Computed values

According to r2SCAN+rVV10, Au(111) on ZrO2(101) (tetragonal zirconia structure) has an interfacial spacing d of 2.51 Å.

According to r2SCAN+rVV10, a Pd(111) coating on ZnWO4(010) has an interfacial spacing d of 2.09 Å.

According to r2SCAN+rVV10, K(110) on Si-ended La2SiO5(010) (X1 oxyorthosilicate structure) has an interfacial spacing d of 1.63 Å.

At the r2SCAN+rVV10 level, a Cu(001) coating on rutile-type TiO2(110) shows an interfacial spacing d of 1.69 Å.

According to r2SCAN+rVV10, an Ag(111) coating on SnO(001) has an interfacial spacing d of 2.55 Å.

According to r2SCAN+rVV10, Cu3Au(111) on ZrSi2(001) (C49 structure) has an interfacial spacing d of 1.64 Å.

At the r2SCAN+rVV10 level, a Sc(0001) coating on AlN(11−20) shows an interfacial spacing d of 1.92 Å.

According to r2SCAN+rVV10, Rh(111) on OsB2(210) (ruthenium diboride structure) has an interfacial spacing d of 1.32 Å.